formula & symmetry & case & method & remark & result \\
\hline
Ba2ScO4 & I4/mmm & (001) surface, 6.6 Å film & AM05 & - & computed electronic band gap 0.00 eV \\
monoclinic PdTeSe & P2$_{1}$/m, no. 11 & - & HSE12s & - & computed electronic band gap 0.00 eV \\
tetragonal Al$_{6}$Ag$_{2}$Ni$_{3}$Co & I4mm, no. 107 & - & MACE-MPA-0 (machine-learned potential) & - & formation energy per atom -0.44 eV per atom \\
trigonal AlGa$_{2}$InSe$_{4}$ & P3m1, no. 156 & Zn replacing Al (Zn$_{\mathrm{Al}}$) (next to 1 In and 3 Se), 1 of 6 replaced & HSE06+D3(BJ) & doubtful: it includes the strain energy of another functional's geometry & substitutional energy 1.00 eV \\